First-principles data

## orthorhombic Ga4As3Bi in Pmm2
DFT (r2SCAN) results
unit cell dimension a: 4.120 Å
unit cell dimension b: 8.260 Å
cell length c: 5.837 Å
density: 5.957 g/cm^3
mean nearest-neighbour distance: 2.493 Å
shortest As–neighbor distance in the first coordination shell: 2.445 Å